Calculated properties

According to LDA, ordered Nb0.5Ta0.5Al3 in Cmmm, orthorhombic has a density of states within about 0.4 eV of the Fermi level of 0.177 states/eV per atom. According to PBE, ordered Hf0.25Zr0.75N in C2/m, monoclinic has a density of states within about 0.4 eV of the Fermi level of 0.323 states/eV per atom.